DFT results

[RPBE] Co in P6_3/mmc, one phosphorus atom captured by a single vacancy, FM state, P 12-fold coordinated to Co: shortest P-Co distance = 2.50 Å, distance of P from the nearest ideal Co site (a vacated one) = 0.00 Å
[r²SCAN] amorphous mixed oxide of indium, gallium and zinc in the atomic proportions 10:1:1, Zn atom (bonded to 5 O; to 4 O without the defect; 2.48 Å from the defect) at interstitial H (charge +1; as a hydroxyl; nearest metals Zn at 2.5 Å, In at 2.8 Å, In at 2.9 Å, In at 2.9 Å and In at 3.0 Å) (remark: not checked against measurements; a learned potential made the glass; without the cell's charged background, about 0.2 eV higher per unit of positive charge; with the core hole its sign may differ): initial-state Zn 1s binding-energy shift (relative to its element's mean in the defect-free film) = -0.06 eV, initial-state Zn 1s binding-energy shift (relative to the same atom without the defect) = -0.09 eV
[HSE06 ΔSCF on r2SCAN geometries] monoclinic HfO2 in P21/c, Si on Hf's site next to Ta on Hf's site, charge -1, atom: Si with 3 O at 1.75 to 1.81 Å, part of the defect (remark: such values missed their lab check; the frozen core may make Si's shifts 10 to 20% too large): core-level Si 2p binding-energy shift (relative to Si on Hf's site at charge 0) = -3.32 eV
[PBEsol ΔSCF on HSE06 geometries] Al2O3/As-terminated GaAs(001), As atom (bonded to 2 Ga at 2.48 to 2.54 Å and 1 As at 2.48 Å; 0.0 Å from the defect's centre; 1.2 Å into the GaAs from the interface) at an As dangling bond (backed by two Ga and one As) (charge -1; 1.2 Å into the GaAs from the interface) in a stack (remark: atoms' shifts narrowly missed their lab check; one small model of the interface): core-level As 3d binding-energy shift (relative to the mean line inside the GaAs without the defect) = -0.09 eV, initial-state part of the As 3d shift (relative to the mean line inside the GaAs without the defect) = -0.11 eV, final-state (screening) part of the As 3d shift (relative to the mean line inside the GaAs without the defect) = 0.02 eV
[r2SCAN with half a core hole] amorphous indium-gallium oxide (3:1 In:Ga), O atom (neighbours Ga at 1.88 Å (which has 4 O), Ga at 2.15 Å (6 O), In at 2.18 Å (6 O), In at 2.38 Å (6 O)), no defects, quench #5, broadening = 1 eV, energy calibrated to expt. ZnO peak (remark: not checked against measurements; a learned potential made the glass): peak cross-section of the O K-edge absorption (1st of 3 peaks) = 1.22 Mb, peak cross-section of the O K-edge absorption (2nd of 3 peaks) = 0.98 Mb, peak cross-section of the O K-edge absorption (3rd of 3 peaks) = 0.92 Mb
[r²SCAN] amorphous indium-gallium oxide (1:5 In:Ga), In atom (bonded to 5 O; 2.91 Å from the defect) at an O vacancy (charge +2; the missing O was bonded to 3 Ga; nearest metals Ga at 1.6 Å, Ga at 2.0 Å, Ga at 2.1 Å, In at 2.9 Å and Ga at 3.6 Å) (remark: such values missed their lab check, which had only other elements; a learned potential made the glass): quadrupole coupling C_Q of ¹¹⁵In = 252 MHz, field-gradient asymmetry η = 0.41
[PBEsol on r2SCAN geometries] ZrSi2 in Cmcm, La diffusing by the vacancy mechanism, on Si's site, paired with a Si vacancy, axes c < a < b (remark: not checked against measurements; activation energies built on it missed their lab check): migration barrier (along [100]) = 2.14 eV, upper bound on the migration barrier (within the (010) plane) = 2.27 eV, upper bound on the migration barrier (in all three dimensions) = 3.62 eV
[rev-vdW-DF2//r2SCAN+rVV10] fluorinated α-Al2O3(0001) with 15.3 F/nm², ligand transfer F* + SiCl4 → Cl* + SiFCl3, which hands Cl to a top Al atom (originally bonded to 3 O and 3 F; already with 2 Cl in place of as many F), A = 1.37 nm² per surface cell (remark: not checked against measurements; a state may be metastable): reaction energy (from the separated reactants to the separated products, in the surface's lowest form found) = 0.87 eV
[r2SCAN+rVV10] bare anatase TiO2(001), etch step COF2(g) → COF (on 1 O and 1 Ti) + F (on 1 Ti) (COF2 breaking its C-F bond), 1.28 nm² cell (remark: the saddle covers only a later part of the step; the surface is metastable, as it has a lower form): zero-point correction to the transition-state energy (relative to the separated reactants) = 0.04 eV
[HSE06 ΔSCF] SiO2 on Si(110), O atom (bonded to 2 Si at 1.61 to 1.62 Å with an angle of 153°; 2.5 Å from the defect's centre; 4.9 Å into the amorphous SiO2 from the other interface) at an O vacancy (charge 0; 5.5 Å into the amorphous SiO2 from the interface) in a stack (remark: atoms' shifts narrowly missed their lab check; one small model of the interface): core-level O 1s binding-energy shift (relative to the mean line inside the amorphous SiO2 without the defect) = -0.10 eV
[r²SCAN] MgAl2O4 in Fd-3m, spinel structure, in shear on (111) along [1-10], other stresses relaxed: distance between the Al-O neighbours that the load stretches most (at 0% shear strain) = 1.916 Å, distance between the Al-O neighbours that the load stretches most (at 1.4% shear strain) = 1.923 Å, distance between the Al-O neighbours that the load stretches most (at 3.5% shear strain) = 1.934 Å, distance between the Al-O neighbours that the load stretches most (at 7% shear strain) = 1.953 Å, distance between the Al-O neighbours that the load stretches most (at 10.5% shear strain) = 1.973 Å, distance between the Al-O neighbours that the load stretches most (at 14% shear strain) = 1.994 Å
[r²SCAN] amorphous mixed oxide of indium, gallium and zinc in the atomic proportions 2:1:3, O atom (bonded to 1 In and 3 Zn; 3.34 Å from the defect) at an O vacancy (charge 0; the missing O was bonded to 1 In and 3 Zn; nearest metals In at 1.4 Å, Zn at 1.9 Å, Zn at 2.0 Å, Zn at 2.2 Å and Zn at 3.2 Å) (remark: not checked against measurements; a learned potential made the glass; with the core hole its sign may differ): initial-state O 1s binding-energy shift (relative to its element's mean in the defect-free film) = -0.53 eV, initial-state O 1s binding-energy shift (relative to the same atom without the defect) = 0.08 eV
[HSE] Sn on Zn's site with added H near the interface of amorphous Al2O3 on amorphous InGaZn4O7, 2.3 Å into the amorphous InGaZn4O7 from interface 1 (remark: one site in one model; its depth differs with its charge; not checked against measurements): binding energy (positive if bound) relative to a free H atom (Fermi level at the VBM of amorphous InGaZn4O7) = 4.69 eV, binding energy (positive if bound) relative to a free H atom (Fermi level at mid-gap of amorphous InGaZn4O7) = 3.45 eV, binding energy (positive if bound) relative to a free H atom (Fermi level at the CBM of amorphous InGaZn4O7) = 2.22 eV
[DD-r2SCAN] beta-Ga2O3, Nb_Ga defect, at the Ga site with 6 O neighbors (average distance 2.00 Å), spin moment 0 μB in the +2 charge state and 1 μB in the +1 charge state (remark: the host also self-traps holes; such values missed their lab check): emission width at 0 K (hole capture at charge +1) = 0.57 eV
[HSE06 on r2SCAN geometries] F-43m AlP host with tin incorporated at 3.12% of the aluminum lattice positions (7.6×10²⁰ cm⁻³), periodically doped with neutral impurities, r2SCAN cell parameters from before doping, excluding SOC (remark: not checked against measurements): mean energy of the Sn s level in the conduction band (above the valence band edge) = 3.17 eV, bottom of the Sn s level in the conduction band (above the valence band edge) = 3.17 eV, top of the Sn s level in the conduction band (above the valence band edge) = 3.17 eV, filling of the Sn s level in the conduction band = 0.0 %, share on Sn of the Sn s level in the conduction band = 27 %
[DD-PBE0 on HSE06 geometries] 4H-SiC in P6_3mc, complex of a C-on-Si antisite defect and a vanadium-on-Si substitution, 4H polytype, charge -1, spin 1, on the quasi-cubic site of Si and the quasi-cubic site of Si, about C1 symmetry, nucleus: V with 4 C at 2.01 to 2.05 Å, part of the defect and with the most spin: net spin on the atom (in its Voronoi cell) = 1.822 electrons